{"compound": "*RhCl3 → *RhCl2 + *Cl on NH*-precovered Rh(111), 7.9 NH* nm⁻²", "system": "A = 1.01 nm²", "method": "rev-vdW-DF2", "remark": "this method missed its lab check on clean surfaces' barriers; the layer rearranges into a higher form than its reference, and a lower one may exist; the clean surface's value is doubtful", "transition-state destabilization relative to the clean surface, both energies referenced to the gas (positive = less stable) [eV]": 1.10}
{"compound": "reaction Mo(CH2CHCH2)Cp(CO)2* → Mo(cyclo[CCHCHCHCH])(CH2CHCH2)(CO)2* + H* on Mo(110) precovered with 11.4 O per nm²", "system": "A = 1.75 nm²", "method": "optB88-vdW//rev-vdW-DF2", "remark": "the same calculation in rev-vdW-DF2 missed its lab check on clean surfaces' barriers; the layer has a lower arrangement that the search missed; the layer rearranges into a higher form than its reference, and a lower one may exist; it binds differently on the clean surface", "transition-state destabilization relative to the clean surface, both energies referenced to the gas (positive = less stable) [eV]": 4.28}
{"compound": "IrF6* dissociation to IrF5* + F* on Al/Ir(211) with 3.7 Al atoms/nm²", "system": "A = 1.09 nm²", "method": "r2SCAN+rVV10//rev-vdW-DF2", "remark": "the same calculation in rev-vdW-DF2 missed its lab check on clean surfaces' barriers; the surface itself rearranges; the clean surface was searched harder than the layer; the clean surface's value is doubtful; it binds differently on the clean surface", "transition-state destabilization relative to the clean surface, both energies referenced to the gas (positive = less stable) [eV]": -2.68}
{"compound": "the reaction HCHO* → HCO* + H* on Ru(0001) precovered with 1.9 (Cp) per nm²", "system": "1.59 nm² cell", "method": "rev-vdW-DF2", "remark": "this method missed its lab check on clean surfaces' barriers; a reactant or product has no intact minimum; the clean surface's cell may differ in width", "transition-state destabilization relative to the clean surface, both energies referenced to the gas (positive = less stable) [eV]": 0.00}
{"compound": "AlCl3* dissociation into AlCl2* and Cl* on Al-terminated Al3Ta(110) with 5.7 preadsorbed I atoms per nm²", "system": "A = 1.4 nm²", "method": "RPBE//rev-vdW-DF2", "remark": "it binds differently on the clean surface", "transition-state destabilization relative to the clean surface, both energies referenced to the gas (positive = less stable) [eV]": 1.77}
{"compound": "SiHCl3* dissociation into SiCl3* and H* on Si-terminated NiSi2(111) with 8.7 preadsorbed Cl atoms per nm²", "system": "A = 1.15 nm²", "method": "RPBE//rev-vdW-DF2", "remark": "the barrier may be too high, as the path starts above the reactants' lowest state; the surface itself rearranges; the layer rearranges into a higher form than its reference, and a lower one may exist; it binds differently on the clean surface", "transition-state destabilization relative to the clean surface, both energies referenced to the gas (positive = less stable) [eV]": 2.93}
{"compound": "reaction IrCl(CO)3* → IrCl(CO)2* + CO* on Si-terminated IrSi(011) (axes b < a < c) precovered with 7.6 CH3 per nm²", "system": "A = 1.57 nm²", "method": "RPBE//rev-vdW-DF2", "remark": "the layer rearranges into a higher form than its reference, and a lower one may exist; it binds differently on the clean surface", "transition-state destabilization relative to the clean surface, both energies referenced to the gas (positive = less stable) [eV]": 4.54}
{"compound": "reaction Ru(C6H6)(chd)* → Ru(chd)* + C6H6* on Al-terminated RuAl(100) precovered with 6.2 CH3 per nm²", "system": "1.61 nm² cell, chd: 1,3-cyclohexadiene", "method": "rev-vdW-DF2", "remark": "this method missed its lab check on clean surfaces' barriers; the clean surface's value is doubtful", "transition-state destabilization relative to the clean surface, both energies referenced to the gas (positive = less stable) [eV]": 0.08}